Simulation summary

r2SCAN+rVV10 run on Cs₄BaSn₃Se₉ (No. 146) finished: mean Bader basin volume (Cs) = 40.1 Å³, mean Bader basin volume (Ba) = 28.4 Å³, mean Bader basin volume (Sn) = 21.4 Å³, mean Bader basin volume (Se) = 40.1 Å³